Calculated properties

LAK on r2SCAN geometries run on amorphous InGaZnO4 cooled from the melt at 3 K/ps, O atom (bonded to 1 Ga and 3 Zn; 3.05 Å from the defect) at an O vacancy holding one H (charge +1; as H on metal; the missing O was bonded to 2 In and 1 Zn; nearest metals Zn at 1.8 Å, In at 2.1 Å, In at 2.1 Å, Ga at 3.3 Å and Zn at 3.5 Å) (remark: such values missed their lab check; a learned potential made the glass) finished: ¹⁷O quadrupolar coupling constant C_Q = -2.23 MHz